## BaBiCoO4 in No. 2
r2SCAN+U results
electron mass (at 5° from b): 16 m_e

## CoIn2O4 in Fd-3m
r2SCAN+U results
magnetic moment: 0.00 μB per atom

## U2AmO6 in No. 3
r2SCAN+U results
magnetic moment: 1.00 μB per atom

## LiAg3Ru2O6 in No. 12
DFT-r2SCAN results
quadrupole coupling size (Ru): 147 MHz
highest NQR line (Ru): 44.2 MHz

## HgNiF6 in No. 148
r2SCAN+U results
volume: 12.6 Å³ per atom

## V8Pt in I4/mmm
DFT-r2SCAN results
states at the Fermi level per eV per atom of its element (V 3d): 0.92
states at the Fermi level per eV per atom of its element (Pt 5d): 0.24

## Ca2PtCu in No. 11
DFT-r2SCAN results
permittivity at 633 nm (ε1): -2.2
permittivity at 633 nm (ε2): 14

## La3ZnGa2 in No. 164
DFT-r2SCAN results
mean Bader charge (La): 1.19 e
mean Bader charge (Zn): -0.91 e
mean Bader charge (Ga): -1.33 e

## RbNa2AcBr6 in No. 146
DFT-HSE06 results
theoretical least direct gap: 5.62 eV
theoretical band gap with spin-orbit coupling: 5.44 eV
theoretical least direct gap with spin-orbit coupling: 5.44 eV

## CaTi2O4 in No. 59
r2SCAN+U results
gap slope with pressure: -30.9 meV/GPa
theoretical gap slope with log volume: 3.85 eV
theoretical least direct gap slope with log volume: 1.27 eV
log moment slope with log volume: 0.33
hydrostatic bulk modulus: 125 GPa

## YNi3Rh2 in No. 65
DFT-r2SCAN results
reflectance (450 nm): 63 %
reflectance (550 nm): 67 %
reflectance (633 nm): 67 %
reflectance (650 nm): 67 %

## ordered Mg0.75Zn0.25S in No. 215
GW (G0W0@r2SCAN) results
theoretical band gap: 4.94 eV